{"compound": "MgZn2O3", "space_group": "Immm", "method": "PET-OMAD-S (machine-learned potential)", "average lattice thermal conductivity at room temperature [W/(m K)]": 9.476, "average lattice thermal conductivity of the isotopically pure crystal at room temperature [W/(m K)]": 9.595}
{"compound": "Sr₃Ca₃GeO₈", "space_group": "C2/m", "system": "-1.5% equibiaxial strain in (001)", "method": "HSE06", "calculated band gap E_g [eV]": 3.57}